Calculated properties

Sn_Ge–Vac_Ge in germanium (total spin moment of 1 μB in the -1 charge state and 0 μB in the -2 charge state) was studied in HSE (remark: it has rearranged away from the named sites; depends on the cell's size), where its ΔQ in the one-dimensional configuration coordinate diagram (-1/-2) equals 0.78 amu^½ Å and its max. atomic displacement, -1/-2 equals 0.03 Å.

Within r²SCAN, F_O–Hᵢ in monoclinic hafnium(IV) oxide (O site surrounded by 3 Hf atoms averaging 2.08 Å away, m_tot(q = 0) = 0 μB, m_tot(q = -1) = 1 μB) (remark: one charge is never the lowest (negative U); one charge would lose its carrier to a band) is found to have a ΔQ in the one-dimensional configuration coordinate diagram (0/-1) of 2.07 amu^½ Å and a max. atomic displacement, 0/-1 of 0.18 Å.

Within r²SCAN, Sc on Si's site in diamond cubic Si (Fd-3m) (net spin 0 μB at charge +1 and 1 μB at charge 0, in a metastable form at charge +1) (remark: one charge would lose its carrier to a band) is found to have a ΔQ in the one-dimensional configuration coordinate diagram (+1/0) of 5.26 amu^½ Å and a max. atomic displacement, +1/0 of 0.58 Å.

Li_Ga–Vac_N in gallium mononitride (total spin moment of 0 μB in the +1 charge state and 1 μB in the 0 charge state) was studied in HISS (remark: one charge is never the lowest (negative U)), where its ΔQ in the one-dimensional configuration coordinate diagram (+1/0) equals 3.97 amu^½ Å and its max. atomic displacement, +1/0 equals 0.26 Å.

The Vac_O defect in zinc monoxide (total spin moment of 1 μB in the +1 charge state and 0 μB in the 0 charge state) was studied in HSE (remark: one charge is never the lowest (negative U)), where its ΔQ in the one-dimensional configuration coordinate diagram (+1/0) equals 5.43 amu^½ Å and its max. atomic displacement, +1/0 equals 0.36 Å.

Ta on Si's site in 4H-SiC (P63mc) (on the quasi-cubic site of Si, net spin 1 μB at charge 0 and 2 μB at charge -1) was studied in HSE, where its ΔQ in the one-dimensional configuration coordinate diagram (0/-1) equals 2.04 amu^½ Å and its max. atomic displacement, 0/-1 equals 0.14 Å.

Within HISS, the Vac_In defect in indium gallium zinc oxide (P2/m) (with an ordered cation distribution, In sublattice site surrounded by 6 O at 2.19 Å on average, net spin moment 1 μB when the charge is 0 and 2 μB when it is -1, in a metastable geometry when it is 0) (remark: may be a broken-symmetry spin state; one charge is never the lowest (negative U)) is found to have a ΔQ in the one-dimensional configuration coordinate diagram (0/-1) of 3.62 amu^½ Å and a max. atomic displacement, 0/-1 of 0.24 Å.

The Zn_Si defect in α-quartz silicon(IV) oxide (total spin moment of 0 μB in the 0 charge state and 1 μB in the -1 charge state) was studied in DD-r²SCAN, where its ΔQ in the one-dimensional configuration coordinate diagram (0/-1) equals 11.83 amu^½ Å and its max. atomic displacement, 0/-1 equals 1.16 Å.

Within r²SCAN, interstitial Au in α-Al2O3 (R-3c) (net spin 0 μB at charge +3 and 1 μB at charge +2, in a metastable form at charge +2) (remark: the same atoms are lower as another defect) is found to have a ΔQ in the one-dimensional configuration coordinate diagram (+3/+2) of 1.82 amu^½ Å and a max. atomic displacement, +3/+2 of 0.17 Å.

A vanadium interstitial in zinc-blende GeSi (ordered compound, not a random alloy, M_tot(q = +1) = 2 μB, M_tot(q = 0) = 1 μB, q = +1 in a local, not global, energy minimum) was studied in HISS (remark: a lower electronic state was found; the spin is unsure), where its ΔQ in the one-dimensional configuration coordinate diagram (+1/0) equals 1.71 amu^½ Å and its max. atomic displacement, +1/0 equals 0.09 Å.

Within HSE, an unsaturated bond on a Ga atom bonded to three N atoms, close to the interface of Si₃N₄ on the polar faces of GaN (0.6 Å from the Si₃N₄/Ga-face GaN(0001) interface (interface 1), on the GaN side) (remark: one site in one model; the defect moves or rebonds away from this site; this method failed its lab check on Si and SiC; includes rebonding) is found to have a ΔQ = (Σ m_i ΔR_i²)^½ between charge states +1 and -1 of 8.5 amu^½ Å.

interstitial H near the a-ZrO₂/a-Al₂O₃ interface (amorphous Al₂O₃ layer, 1.7 Å away from interface 1, bonded to 1 oxygen when the charge is +1 and to 1 aluminum when it is -1) was studied in HSE (remark: one site in one model; this method missed its lab check; includes rebonding), where its ΔQ = (Σ m_i ΔR_i²)^½ between charge states +1 and -1 equals 13.9 amu^½ Å.

interstitial H near the a-Al₂O₃/a-InGaZn₄O₇ interface (amorphous InGaZn₄O₇ layer, 1.2 Å away from interface 1, bonded to 1 oxygen when the charge is +1 and to 1 indium when it is -1) was studied in HSE (remark: one site in one model; one charge is only metastable; its depth differs with its charge; this method missed its lab check; includes rebonding), where its ΔQ = (Σ m_i ΔR_i²)^½ between charge states +1 and 0 equals 5.7 amu^½ Å.

Within r²SCAN, the Zn_Si defect in sinoite (disilicon dinitride oxide) (total magnetic moment 3 μB for q = +1 and 2 μB for q = 0, metastable configuration at q = 0) (remark: the spin is unsure) is found to have a ΔQ in the one-dimensional configuration coordinate diagram (+1/0) of 1.05 amu^½ Å and a max. atomic displacement, +1/0 of 0.10 Å.

hydrogen interstitial near the interface between monoclinic HfO₂(001) and amorphous SiO₂ (amorphous SiO₂ layer, 6.3 Å away from interface 1, bonded to 1 oxygen when the charge is +1 and to 1 silicon when it is -1) was studied in HSE (remark: one site in one model; a metastable level; this method missed its lab check; includes rebonding), where its ΔQ = (Σ m_i ΔR_i²)^½ between charge states +1 and 0 equals 4.3 amu^½ Å.

Within HSE, the Cr_In defect in bixbyite diindium trioxide (Ia3̄) (In site surrounded by 6 O atoms averaging 2.19 Å away, m_tot(q = +2) = 1 μB, m_tot(q = +1) = 2 μB) is found to have a ΔQ in the one-dimensional configuration coordinate diagram (+2/+1) of 2.76 amu^½ Å and a max. atomic displacement, +2/+1 of 0.24 Å.

Within HSE, interstitial O near the a-HfO₂/a-In₃GaZn₂O₈ interface (d = 2.8 Å from interface 1 into a-HfO₂, first shell: 3 Hf / 1 O (charge +2), 3 Hf (charge -2)) (remark: one site in one model; a metastable level; the glass itself may hold the carrier; the defect moves or rebonds away from this site; this method missed its lab check; includes rebonding) is found to have a ΔQ = (Σ m_i ΔR_i²)^½ between charge states 0 and -1 of 8.2 amu^½ Å.

a vacant O site near the interface of the Hf₀.₅Zr₀.₅O₂/SiO₂ stack on the (001) face of Si (1.8 Å into the amorphous Hf0.5Zr0.5O2 from interface 3, the second interface of SiO2 with Hf0.5Zr0.5O2, at a site bonded to 1 Hf + 1 Si) was studied in HSE (remark: one site in one model; a metastable level; not converged with the cell's size; a lower structure may be missing; this method missed its lab check; includes rebonding), where its ΔQ = (Σ m_i ΔR_i²)^½ between charge states +2 and +1 equals 10.5 amu^½ Å.

Within HSE, the Vac_N defect in aluminium nitride (total spin moment of 1 μB in the 0 charge state and 0 μB in the -1 charge state) (remark: the spin is unsure) is found to have a ΔQ in the one-dimensional configuration coordinate diagram (0/-1) of 1.47 amu^½ Å and a max. atomic displacement, 0/-1 of 0.11 Å.

Mg on Si's site in beta-Si3N4 (P63/m) (net spin 2 μB at charge 0 and 1 μB at charge -1) was studied in HSE, where its ΔQ in the one-dimensional configuration coordinate diagram (0/-1) equals 1.05 amu^½ Å and its max. atomic displacement, 0/-1 equals 0.09 Å.

Within HISS, a vacancy of Zr in monoclinic ZrO2 (P21/c) (net spin 0 μB at charge -2 and 1 μB at charge -3, in a metastable form at charge -2) (remark: one charge is never the lowest (negative U)) is found to have a ΔQ in the one-dimensional configuration coordinate diagram (-2/-3) of 5.60 amu^½ Å and a max. atomic displacement, -2/-3 of 1.01 Å.

interstitial H near the interface of Al2O3 on Al0.25Ga0.75N(0001) (4.6 Å into the Al0.25Ga0.75N from interface 1, the Ga face, (0001), of Al0.25Ga0.75N against Al2O3, bonded to 1 N at charge +1, bonded to 1 Al + 2 Ga at charge -1) was studied in HSE (remark: one site in one model; its depth differs with its charge; this method missed its lab check; includes rebonding), where its ΔQ = (Σ m_i ΔR_i²)^½ between charge states +1 and -1 equals 7.2 amu^½ Å.

The N_O defect in monoclinic gallium sesquioxide (O site, CN = 3 (Ga), d_avg = 1.91 Å, M = 0 μB (q = +3), 1 μB (q = +2), metastable at q = +3) was studied in DD-r²SCAN (remark: one charge is never the lowest (negative U); a lower electronic state was found), where its ΔQ in the one-dimensional configuration coordinate diagram (+3/+2) equals 3.09 amu^½ Å and its max. atomic displacement, +3/+2 equals 0.23 Å.

H interstitial near the o-Hf₀.₅Zr₀.₅O₂(100)/a-Al₂O₃ interface (amorphous Al₂O₃ layer, 2.5 Å away from interface 2, bonded to 1 oxygen when the charge is +1 and to 2 aluminum when it is -1) was studied in HSE (remark: one site in one model; this method missed its lab check; includes rebonding), where its ΔQ = (Σ m_i ΔR_i²)^½ between charge states +1 and -1 equals 10.3 amu^½ Å.

The Si_P defect in indium monophosphide (total spin moment of 1 μB in the 0 charge state and 0 μB in the -1 charge state) was studied in r²SCAN (remark: depends on the cell's size), where its ΔQ in the one-dimensional configuration coordinate diagram (0/-1) equals 1.08 amu^½ Å and its max. atomic displacement, 0/-1 equals 0.04 Å.

an O vacancy near the interface of SiO2 on GaN(1-100) (3.5 Å into the amorphous SiO2 from interface 2, at a site bonded to 2 Si) was studied in HSE (remark: one site in one model; this method missed its lab check; includes rebonding), where its ΔQ = (Σ m_i ΔR_i²)^½ between charge states +2 and 0 equals 17.5 amu^½ Å.

Within r²SCAN, the Be_C defect in diamond (carbon) (total spin moment of 2 μB in the 0 charge state and 1 μB in the -1 charge state) (remark: the spin is unsure) is found to have a ΔQ in the one-dimensional configuration coordinate diagram (0/-1) of 0.40 amu^½ Å and a max. atomic displacement, 0/-1 of 0.08 Å.

The Au_Ga defect in gallium monophosphide (total spin moment of 3 μB in the +1 charge state and 2 μB in the 0 charge state) was studied in HSE (remark: the spin is unsure), where its ΔQ in the one-dimensional configuration coordinate diagram (+1/0) equals 2.55 amu^½ Å and its max. atomic displacement, +1/0 equals 0.12 Å.

V_N near the Si₄O₅N₂/Si(001) interface (a-Si₄O₅N₂ side, 1.7 Å from interface 1, site with 3 Si nearest neighbors) was studied in HSE (remark: one site in one model; a metastable level; a lower state of another sort isn't counted; not converged with the cell's size; this method missed its lab check; includes rebonding), where its ΔQ = (Σ m_i ΔR_i²)^½ between charge states 0 and -1 equals 8.8 amu^½ Å.